{"formula": "Si2GeSn", "sg": "R3m", "case": "-3.6% biaxial strain in the (0001) plane", "xc": "DFT-PBEsol", "density of states within about 0.2 eV of the Fermi energy [states/eV per atom]": 0.176, "average Fermi velocity [10⁵ m/s]": 5.241, "energy difference ΔE with respect to the unstrained lattice [meV/atom]": 29.50, "⟨σ_∥⟩ (tension positive) [GPa]": -5.280}
{"formula": "Al2B2O7Sr", "sg": "No. 155", "case": "cell parameters taken from BaAl2B2O7", "xc": "DFT-r2SCAN", "electron effective mass m* [m_e]": 0.53}